a near-interface N-Ga3 dangling bond for Al2SiO5 on GaN(0001) (1.1 Å into the GaN from interface 2, the N face, (000-1), of GaN against Al2SiO5, total charge +1, reaction: among the atoms of N-H + H on an anion, a step that breaks N-H, Al-O, O-H, O-Al, Al-O and Al-O and forms N-H, Al-O, O-Al, Al-O, O-Al and O-H) was studied in HSE06 (remark: one path at one site in one model; a more direct path may be much lower; an end point may not be fully relaxed; more than one step, with one saddle converged; the path dips below its start; not checked against measurements), where its activation energy of the forward reaction equals 0.55 eV. Within HSE06 on r²SCAN geometries, an O atom (bonded to 1 In, 1 Ga and 2 Zn; 2.65 Å from the defect) at an O vacancy (charge 0; the missing O was bonded to 1 In, 1 Ga and 1 Zn; nearest metals Ga at 1.4 Å, In at 1.8 Å, Zn at 2.4 Å, Zn at 3.2 Å and Zn at 3.3 Å) in amorphous oxide with a metal composition of In:Ga:Zn = 1:1:2 (remark: such values missed their lab check; a learned potential made the glass) is found to have a ¹⁷O QCC (C_Q) of -3.51 MHz.